ferroelectric orthorhombic zirconium oxide, C<sub>Zr</sub> defect
functional: DD-RSH-CAM
shortest C–O separation, defect charge 0: 1.26 angstrom
C dopant offset from the lattice site at q = 0: 1.31 angstrom
shortest C–O separation, defect charge -2: 1.28 angstrom
C dopant offset from the lattice site at q = -2: 1.66 angstrom

rock salt GaN with Dy on 25% of the cation sites, stress-free, one quasi-random Ga36Dy12N48 cell
functional: PBEsol
remark: not checked against measurements
a-axis length: 4.481 angstrom

Cu in Fm-3m, O migration by the interstitial mechanism, under 1 bar of O2, as if the solution stayed dilute and no compound formed
functional: r²SCAN + harmonic transition-state theory
remark: this method missed its lab check on diffusivities
log₁₀ of the permeability Φ (atoms m⁻¹ s⁻¹) at 100 °C: 8.8
log₁₀ of the permeability Φ (atoms m⁻¹ s⁻¹) at 400 °C: 12.9
log₁₀ of the permeability Φ (atoms m⁻¹ s⁻¹) at 800 °C: 14.9

bare TiN(100), reaction [C4H10N]* + MoO2Cl2 → Cl* + [C4H10N]MoO2Cl* at a full inhibitor layer of butylamine (bound by BuNH2 → C4H10N* + ½ H2; 5.6 per nm²), 1.78 nm² cell
functional: optB88-vdW//r²SCAN+rVV10
remark: not checked against measurements; from a constrained structure, not a true saddle; the top may be a constrained point on the way into the layer
E<sub>TS</sub> relative to the separated reactants: -0.24 eV

H<sub>2</sub>O<sub>2</sub> + SiH<sub>2</sub>(GeH<sub>3</sub>)<sub>2</sub> → H<sub>2</sub>O + SiH(OH)(GeH<sub>3</sub>)<sub>2</sub> (in water), in pure water, 1 M undissociated molecules, continuum solvation only
functional: ωB97M-V/C-PCM//B3LYP-D4
remark: checked against only a few measurements
G(products) − G(reactants) at 25 °C: -399.1 kJ mol⁻¹

aqueous [Ta(C4H4O5)(OH)3(H2O)], distorted octahedral, singlet, ligand bound by 1 alcohol O and 1 carboxyl O, protonated at carboxyl O; ligand, in any protonation state: L-malate
functional: B3LYP-D4/C-PCM with no outer waters
highest harmonic frequency: 3825 cm^-1

beta-trisilicon tetranitride, C<sub>N</sub>-C<sub>N</sub> pair, charge -1, spin 1/2, on the N site with 3 Si at a mean 1.73 Å and the N site with 3 Si at a mean 1.73 Å, about C3h symmetry, nucleus: N with 3 Si at 1.73 to 1.76 Å, 2.94 Å from the atom with the most spin, mean of 6 alike
functional: HSE06
remark: this charge is never the stable one
isotropic ¹⁴N hfcc: 1.77 MHz
nitrogen-14 anisotropic hyperfine parameter (A∥ − a)/2: 0.42 MHz
¹⁴N nuclear quadrupole coupling constant: -2.29 MHz
asymmetry of the EFG tensor: 0.08
spin density integrated over the atom's Voronoi cell: 0.007 electrons
N<sub>s</sub>↑ − N<sub>s</sub>↓ in the atom's PAW sphere: 0.001 electrons

the gas-phase dissociation Mo(NMe2)2 → Mo(NMe2) + NMe2
functional: ωB97M-V//ωB97X-D3(BJ)
remark: not checked against measurements
bond dissociation energy at 0 K: 3.12 eV